Simulation summary

Calculations on Mg2GeS4 [I-42m, no. 121] (at 600 kelvin) with r²SCAN yield a lattice thermal conductivity κ_L of 3.1 W/(m·K), an isotopically pure κ_ph of 3.2 W/(m·K), a polycrystalline lattice thermal conductivity (100 nm grain size) of 2.4 W/(m·K), a lattice contribution to the thermal diffusivity of 1.9 mm²/s, a constant-volume heat capacity of 1.66 MJ/(m³ K) and a heat-capacity-weighted mean anharmonic linewidth relative to frequency (%) of 3.0.
With r²SCAN, we obtain for Mg2Se3O8 [C2/c, no. 15] (at 300 kelvin) a lattice thermal conductivity κ_L of 1.7 W/(m·K), an isotopically pure κ_ph of 1.7 W/(m·K), a polycrystalline lattice thermal conductivity (100 nm grain size) of 1.5 W/(m·K), a lattice contribution to the thermal diffusivity of 0.79 mm²/s, a constant-volume heat capacity of 2.14 MJ/(m³ K) and a heat-capacity-weighted mean anharmonic linewidth relative to frequency (%) of 4.6.
With r²SCAN, we obtain for orthorhombic perovskite zinc metagermanate (at 300 kelvin) a phononic part of the thermal conductivity for heat flow along the crystallographic a axis of 6.9 W/(m·K), a lattice thermal conductivity along the b axis of 7.1 W/(m·K) and a lattice part of the thermal conductivity along c of 6.6 W/(m·K).
With r2SCAN+U, we obtain for ilmenite-type NiMnO3 [R-3, no. 148] (at 600 kelvin) a lattice thermal conductivity κ_L of 11 W/(m·K), an isotopically pure κ_ph of 11 W/(m·K), a polycrystalline lattice thermal conductivity (100 nm grain size) of 7.0 W/(m·K), a lattice contribution to the thermal diffusivity of 2.7 mm²/s, a constant-volume heat capacity of 3.99 MJ/(m³ K) and a heat-capacity-weighted mean anharmonic linewidth relative to frequency (%) of 1.8.
With r²SCAN, we obtain for KSi (potassium silicide) [I41/acd, no. 142] (at 300 kelvin) a phononic part of the thermal conductivity for heat flow along the crystallographic a axis of 0.69 W/(m·K), a lattice thermal conductivity along the b axis of 0.69 W/(m·K) and a lattice part of the thermal conductivity along c of 0.59 W/(m·K).
Calculations on BaHf(BO3)2 [R-3c, no. 167] (at 300 kelvin) with r²SCAN yield a lattice thermal conductivity κ_L of 2.0 W/(m·K), an isotopically pure κ_ph of 2.0 W/(m·K), a polycrystalline lattice thermal conductivity (100 nm grain size) of 1.8 W/(m·K), a lattice contribution to the thermal diffusivity of 0.96 mm²/s, a constant-volume heat capacity of 2.09 MJ/(m³ K) and a heat-capacity-weighted mean anharmonic linewidth relative to frequency (%) of 3.6.
With r²SCAN, we obtain for CaSeO4 [I41/a] (at 600 K) a lattice thermal conductivity κ_L of 2.3 W/(m·K), an isotopically pure κ_ph of 2.3 W/(m·K), a polycrystalline lattice thermal conductivity (100 nm grain size) of 2.1 W/(m·K), a lattice contribution to the thermal diffusivity of 0.76 mm²/s, a constant-volume heat capacity of 3.03 MJ/(m³ K) and a heat-capacity-weighted mean anharmonic linewidth relative to frequency (%) of 3.6.
With r²SCAN, we obtain for SrMn2AsP [I4mm] (at 600 K) a phononic part of the thermal conductivity for heat flow along the crystallographic a axis of 2.1 W/(m·K), a lattice thermal conductivity along the b axis of 2.1 W/(m·K) and a lattice part of the thermal conductivity along c of 0.91 W/(m·K).
With r2SCAN+rVV10, we obtain for Tl2CdGeTe4 [I-42m, no. 121] (at 300 kelvin) a phononic part of the thermal conductivity for heat flow along the crystallographic a axis of 0.25 W/(m·K), a lattice thermal conductivity along the b axis of 0.25 W/(m·K) and a lattice part of the thermal conductivity along c of 0.59 W/(m·K).
With r2SCAN+rVV10, we obtain for YPaSe4 [C2/m, no. 12] (at 600 kelvin) a phononic part of the thermal conductivity for heat flow along the crystallographic a axis of 1.5 W/(m·K), a lattice thermal conductivity along the b axis of 4.3 W/(m·K) and a lattice part of the thermal conductivity along c of 3.8 W/(m·K).
With r²SCAN, we obtain for AuGeS [Pmn21] (at 600 K) (remark: metallic, and in good metals electrons carry most of the heat; the lattice part leaves out scattering by electrons, so may be too high) a lattice thermal conductivity κ_L of 1.5 W/(m·K), an isotopically pure κ_ph of 1.5 W/(m·K), a polycrystalline lattice thermal conductivity (100 nm grain size) of 1.3 W/(m·K), a lattice contribution to the thermal diffusivity of 0.75 mm²/s, a constant-volume heat capacity of 2.02 MJ/(m³ K) and a heat-capacity-weighted mean anharmonic linewidth relative to frequency (%) of 5.1.
With r²SCAN, we obtain for ScSbO4 [Cmmm, no. 65] (at 300 kelvin) a phononic part of the thermal conductivity for heat flow along the crystallographic a axis of 32 W/(m·K), a lattice thermal conductivity along the b axis of 20 W/(m·K) and a lattice part of the thermal conductivity along c of 52 W/(m·K).
With r²SCAN, we obtain for Mn5GaSe8 [F-43m] (at 300 K) (remark: metallic, and in good metals electrons carry most of the heat; the lattice part leaves out scattering by electrons, so may be too high) a lattice thermal conductivity κ_L of 3.6 W/(m·K), an isotopically pure κ_ph of 3.6 W/(m·K), a polycrystalline lattice thermal conductivity (100 nm grain size) of 2.2 W/(m·K), a lattice contribution to the thermal diffusivity of 2.0 mm²/s, a constant-volume heat capacity of 1.78 MJ/(m³ K) and a heat-capacity-weighted mean anharmonic linewidth relative to frequency (%) of 2.1.
Calculations on Lu2Hf2O7 [C2/m] (at 300 K) with r²SCAN yield a phononic part of the thermal conductivity for heat flow along the crystallographic a axis of 4.7 W/(m·K), a lattice thermal conductivity along the b axis of 4.2 W/(m·K) and a lattice part of the thermal conductivity along c of 4.0 W/(m·K).
With r2SCAN+U, we obtain for BiNiIn2O6 [R3] (at 300 K) (remark: metallic, and in good metals electrons carry most of the heat; the lattice part leaves out scattering by electrons, so may be too high) a phononic part of the thermal conductivity for heat flow along the crystallographic a axis of 4.2 W/(m·K), a lattice thermal conductivity along the b axis of 4.2 W/(m·K) and a lattice part of the thermal conductivity along c of 3.9 W/(m·K).
Calculations on La2Pt2O5 [P42/m, no. 84] (at 300 kelvin) with r²SCAN yield a phononic part of the thermal conductivity for heat flow along the crystallographic a axis of 7.0 W/(m·K), a lattice thermal conductivity along the b axis of 7.0 W/(m·K) and a lattice part of the thermal conductivity along c of 12 W/(m·K).